Simulation summary

At the phonons alone in PBEsol, at 300 K level, PdPtZn2 in P4/mmm shows an electronic mean free path ℓ at T = 300 K of 35.0 nm.